Calculated properties

Task: estimate the r2SCAN+rVV10 result for the band of the bend of OH bonded to Hf and Si (one mode per cell) at the reacting site after the step O-HfCl3* + H2 → O-HfHCl2* + HCl (earlier: HfCl4 binds at O-H and loses Cl as HCl) on hydroxylated α-cristobalite SiO2(101) (single silanols, 4.9 OH/nm²) (1.6 nm² cell) (remark: not checked against measurements; the product may have lower forms).
Answer: out-of-plane IR intensity per cell 140 km/mol

Q: What does HSE06 give for Be_Zr in monoclinic ZrO2 (charge -1, spin 1/2, about C1 symmetry, nucleus: Zr with 7 O at 2.03 to 2.29 Å, 4.25 Å from the atom with the most spin) (remark: this charge is never the stable one; the isotropic part is numerically unsure by about 3 MHz; the isotropic part lacks core polarization)?
A: The a_iso(⁹¹Zr) is -25.4 MHz.

Q: What does PBE0-D3(BJ)/SMD//B3LYP-D4 give for cleavage of the SiH(OH)-Si back bond (the Si-Si bond) by water with NH3 as helper on an edge of a ten-atom Si cluster capped with H, representing a Si(100) face, in aqueous solution (3 further explicit waters, etchant at 1 mol/L, direct path with no adduct) (remark: this method missed its lab check)?
A: The ΔG‡ at 25 °C (maximum rise in G from the reactants or any prior minimum) is 41.3 kJ mol⁻¹ and the lg(k/s⁻¹) per bond from Eyring theory at 25 °C and c(etchant) = 1 mol/L is 5.6.

Q: What does ωB97X-D3(BJ) give for gas-phase ligand exchange between MoBr4 and SiH(CH3)3 to form MoHBr3 and SiBr(CH3)3?
A: The length of the reacting Mo–Br bond in the first reactant is 2.36 Å, the Mayer bond index for the Mo-Br bond that reacts in the first reactant is 1.17, the Mo Hirshfeld charge (first reactant) is 0.49 e, the bond distance d(Si–H) (reactant 2, reacting bond) is 1.49 Å, the Mayer's bond order for the reacting silicon-hydrogen bond in the second-listed reactant is 0.94 and the q(Si) (Hirshfeld, second reactant) is 0.36 e.

Q: What does rev-vdW-DF2 give for the band of the bend of OH bonded to Ga (one mode per cell) at the reacting site before the step O-SnMe3* + H2O → O-SnMe2(OH)* + CH4 (earlier: SnMe4 binds at O-H and loses Me as CH4) on amorphous InGaZnO4 with 6.9 OH per nm² (1.2 nm² cell) (remark: such values missed their lab check in r2SCAN+rVV10; one small patch, and a learned potential made the glass)?
A: The wave number (harmonic) is 813 cm^-1.

Task: estimate the r2SCAN on HSE06 geometries result for the F_O–Al_La pair in A-La2O3 (charge 0, spin 1/2, on the O site with 6 La at a mean 2.73 Å, about C1 symmetry) (remark: the cell is far too small for this state).
Answer: total spin population on the Al atoms 0.00 electrons, total spin population on the F atoms 0.00 electrons, total spin population on the La atoms 0.56 electrons and total spin population on the O atoms 0.43 electrons

Task: estimate the rev-vdW-DF2 result for the band of the N-H stretch of NH bonded to two Si (one mode per cell) at the reacting site after the step N-H* + HfCl4 → N-HfCl3* + HCl on β-phase Si3N4 (0001) surface with areal densities of 6.0 NH2/nm² and 6.0 NH/nm² (1.5 nm² cell) (remark: the product may have lower forms).
Answer: average length of the stretching bonds 1.023 Å

Q: What does r2SCAN+rVV10 give for antipolar orthorhombic (Pbca) HfO2 with S on 1.56% of the anion sites (stress-free, Hf32O63S cell)?
A: The mean net Bader charge of Hf is 2.72 e, the mean net Bader charge of O is -1.36 e and the mean net Bader charge of S is -1.15 e.

Q: What does HISS give for the V_O–S_O pair in monoclinic Ga2O3 (on the O site with 3 Ga neighbours at a mean 1.91 Å and the O site with 3 Ga neighbours at a mean 1.91 Å, net spin 0 μB at charge +2 and 1 μB at charge +1, in a metastable form at charge +2) (remark: one charge is never the lowest (negative U); this method missed its lab check)?
A: The (1+/2+) defect level above the top of the valence band is 4.04 eV and the (1+/2+) defect level below the bottom of the conduction band is 1.35 eV.

Task: estimate the HISS result for a C dangling bond (backed by three Si) with added SH near the interface of SiO2 on the polar faces of 4H-SiC (1.0 Å into the 4H-SiC from interface 2, the C face, (000-1), of 4H-SiC against SiO2) (remark: one site in one model; shallow levels aren't counted; a lower structure may be missing; a nearby site is lower; a lower state of another sort isn't counted; its depth differs with its charge).
Answer: stable charge state at the VBM of 4H-SiC 1 e and stable charge q for a Fermi energy at the 4H-SiC conduction-band edge 0.00 e

Q: What does rev-vdW-DF2 give for an ordered monolayer of the sulfonic acid C4H10O3S (R-SO3H → RSO3* + ½ H2, R = butyl) on adsorbate-free Cu(100) surface (3.94 molecules per nm², 1 per cell) (remark: this kind of calculation missed its lab check; such changes were mostly too negative)?
A: The overlayer-induced change in work function ΔW is -2.01 eV.

Q: What does CCSD(T)//ωB97X-D3(BJ) give for the gas-phase dissociative electron attachment e⁻ + InF3(NHMe2) → InF3⁻ + HNMe2 (remark: not checked against measurements)?
A: The reaction threshold energy from thermochemistry at 0 K is -0.73 eV.

Q: What does DD-r2SCAN give for Fe_Ti in rutile TiO2 (space group No. 136) (net spin 3 μB at charge +1 and 4 μB at charge 0) (remark: one charge is never the lowest (negative U); the spin is unsure; depends on the cell's size; the host also self-traps holes; from an extrapolated curve; such barriers missed their lab check, and real ones can be far lower)?
A: The classical hole-capture energy barrier from the crossing of the configuration-coordinate curves, initial charge 0 is 0.07 eV and the Marcus hole-capture barrier, q = 0 is 0.08 eV.

Task: estimate the r2SCAN result for an In atom (bonded to 5 O; 3.51 Å from the defect) at an O vacancy (charge 0; the missing O was bonded to 3 In; nearest metals In at 1.6 Å, In at 2.0 Å, In at 2.4 Å, Zn at 3.1 Å and In at 3.5 Å) in amorphous oxide of In and Zn in the atomic ratio 2:1 (remark: such values missed their lab check, which had only other elements; a learned potential made the glass).
Answer: C_Q(¹¹⁵In) -201 MHz and asymmetry parameter of the nuclear quadrupole interaction 0.34

Task: estimate the LAK with a full core hole on r2SCAN geometries result for an O atom (neighbours Ga at 1.84 Å (which has 4 O), Ga at 1.87 Å (4 O), Zn at 2.06 Å (2 O); 3.32 Å from the defect) at an O vacancy (charge 0; the missing O was bonded to 2 Ga and 2 Zn; nearest metals Zn at 1.6 Å, Zn at 1.6 Å, Ga at 1.9 Å, Ga at 2.5 Å and Ga at 3.5 Å) in amorphous Ga-Zn oxide (Ga:Zn = 2:1) (1 eV broadening, energy scale calibrated to ZnO's measured peak) (remark: not checked against measurements; a learned potential made the glass).
Answer: O K-edge XAS peak cross-section (1st of 3 peaks) 1.25 Mb, O K-edge absorption cross section at the 2nd of 3 peaks 0.91 Mb and absolute height of the 3rd of 3 oxygen K-edge absorption peaks 0.37 Mb

Task: estimate the PBEsol result for the band of the antisymmetric deformation of CH3 bonded to C (mixed with the antisymmetric deformation of CH3 bonded to O; 4 modes per cell) at the reacting site after the step Si-H* + Hf(MeCp)2Me(OMe) → Si-Hf(MeCp)2(OMe)* + CH4 on H-passivated Si(100)-2×1 surface made up of H–Si–Si–H dimers (1.2 nm² cell) (remark: not checked against measurements; the product may have lower forms; rough, from few k-points).
Answer: absolute IR intensity A per cell (E ∥ surface, both directions summed) 14 km/mol